First-principles data

Formula & Symmetry & System & Functional & Remark & Result \\
\hline
MgTe & F-43m & interstitial H & the study of a defect (r2SCAN+rVV10, against HSE06's band edges) & - & defect formation energy for a midgap Fermi level, minimized over the allowed atomic chemical potentials 1.89 eV \\
tetragonal potassium aluminum oxide (KAlO$_{2}$) & No. 122 & - & DD-RSH-CAM & - & calculated bandgap difference (lowest direct − fundamental, DD-RSH-CAM) 0.00 eV \\
orthorhombic Ga$_{4}$CdSb$_{4}$Se & No. 44 & - & r²SCAN & - & magnetic moment per atom 0.00 μ_B/atom \\
monoclinic MoGeAs(001) slab & No. 12 & - & r²SCAN & on (001), next to As and Mo & E$_{a}$(H$_{2}$* dissociation, r2SCAN) 0.27 eV; r2SCAN transition-state energy for H$_{2}$ dissociation -0.05 eV \\
MgPtZn & Cmcm & - & r²SCAN & - & density ρ 9.51 g/cm^3; energy relative to competing phases 35 meV atom⁻¹; cohesion energy 3.60 eV/atom; electronic density of states at the Fermi level N(E$_{F}$) 0.34 per eV per atom \\
orthorhombic neodymium manganese silicide (NdMn$_{4}$Si$_{2}$) & No. 65 & - & r²SCAN & - & formation energy -0.42 eV/atom \\
monoclinic GaIn$_{8}$Si$_{7}$O$_{28}$ & No. 8 & - & B3LYP & - & formation energy -2.29 eV/atom \\
orthorhombic CaMg$_{3}$Cu intermetallic & No. 62 & - & r²SCAN & - & density ρ 2.52 g/cm^3; energy relative to competing phases 40 meV atom⁻¹; cohesion energy 2.31 eV/atom; electronic density of states at the Fermi level N(E$_{F}$) 0.53 per eV per atom \\
SrGa2O4 & P21/c & - & r²SCAN & - & magnetic moment per atom 0.00 μ_B/atom \\
rhombohedral CsGeI$_{3}$ & - & - & r2SCAN+rVV10 & - & density ρ 4.63 g/cm^3; energy relative to competing phases -14 meV atom⁻¹; cohesion energy 2.77 eV/atom \\
monoclinic silver zinc gallium telluride (AgZnGaTe$_{3}$) & No. 8 & - & HSE & - & cell volume per atom 30.3 A^3/atom \\
orthorhombic InAsSe & No. 62 & - & HSE06 with spin-orbit coupling where it matters, averaged at 300 K, over all directions & - & HSE06 mean hole effective mass m$_{h}$* 0.59 mₑ \\
triclinic Fe$_{3}$Mg$_{4}$SrP$_{16}$O$_{48}$ & No. 2 & - & r2SCAN+U & the magnetic order is undecided & maximum magnetic moment on an individual atom 3.51 μ_B; spontaneous magnetization 0.05 T; energy of the lowest non-ferromagnetic order relative to the ferromagnetic state -1 meV per magnetic atom \\
Gd2Zn17 & R-3m & - & r²SCAN & - & density ρ 8.00 g/cm^3; energy relative to competing phases -19 meV atom⁻¹; cohesion energy 2.01 eV/atom; electronic density of states at the Fermi level N(E$_{F}$) 0.22 per eV per atom \\
triclinic palladium fluoride (Pd$_{2}$F$_{5}$) & No. 2 & - & r²SCAN & - & rigidity modulus 21 GPa; modulus of elasticity 56 GPa \\
Th5Rh2 & C2/c & (20-1) surface & r²SCAN & - & work function Φ 3.29 eV \\
triclinic calcium titanium tungsten nitride (Ca$_{32}$Ti$_{7}$WN$_{32}$) & No. 1 & - & r2SCANh & - & cell volume per atom 15.7 A^3/atom \\
Bi2FeO6 & P321 & - & r2SCAN+U & - & maximum magnetic moment on an individual atom 3.96 μ_B; spontaneous magnetization 0.45 T; Fermi-level spin polarization magnitude 11 %; energy of the lowest non-ferromagnetic order relative to the ferromagnetic state 6 meV per magnetic atom \\
rhombohedral calcium zinc selenide (Ca$_{4}$ZnSe$_{5}$) & No. 160 & - & r2SCAN+rVV10 & - & ionisation energy of a hydrogen-like donor 88.9 meV; effective Bohr radius of a hydrogenic donor 10.2 angstrom; total (electronic + ionic) dielectric constant ε$_{0}$ for screening of a point charge 7.9 \\
orthorhombic InHgPSe & No. 31 & - & r2SCAN+rVV10 & - & Wulff-shape surface energy Σγ_hkl A$_{hkl}$/ΣA_hkl 0.47 J/m^2; Wulff area fraction of the main facet family 37 %; ECS flatness 1.63 \\
monoclinic indium tin oxide (In$_{4}$SnO$_{8}$) & No. 12 & (20$\bar{1}$) surface plane & r²SCAN & - & ionization potential 7.53 eV \\
tetragonal niobium gallium antimonide (Nb$_{5}$Ga$_{2}$Sb) & No. 140 & - & r²SCAN & - & rigidity modulus 104 GPa; modulus of elasticity 260 GPa \\
LiInSiSe4 & I-4 & - & r2SCAN+rVV10 & - & formation energy -0.80 eV/atom \\
MgCd2Se3 & Imm2 & - & DD-r2SCANH with spin-orbit coupling & - & calculated band gap E$_{g}$ 2.55 eV \\